First-principles data

With HSE06 + SOC, we obtain for electrons in Ca2Ga2O5 (space group Ima2) a Seebeck coefficient (1e+18 cm⁻³ doping, 900 K) of -496 μV/K, a Seebeck coefficient (1e+19 cm⁻³ doping, 900 K) of -300 μV/K and a Seebeck coefficient (1e+20 cm⁻³ doping, 900 K) of -126 μV/K.